PBEsol on r2SCAN geometries gives one impact of a neutral 25 eV F atom on bare Si(100), with buckled dimers (p(2×2)) (incident along the normal, aimed at a point 0.1 Å from the highest Si atom, on a line that passes 0.10 Å from Si at the top and 1.82 Å from Si 1.4 Å below the top, slab at 0 K) (remark: not checked against measurements; the pseudopotentials make the closest collision's repulsion too low; the slab is thin for this impact; an atom too slow to escape was removed all the same; not converged with the k-mesh; one trajectory, not a mean) a ΔE from the pre-impact slab and free projectile to the relaxed slab and everything that left it, at rest of 4.10 eV.